Simulation summary

Crystal	System	Theory	Remark	Adsorption energy (negative if bound) [eV]
SiMe4 adsorbed on α-cristobalite SiO2(101) with 4.9 Si-CH3 per nm²	molecular adsorption, coverage 0.61 nm⁻²	r2SCAN+rVV10	not checked against measurements	-0.30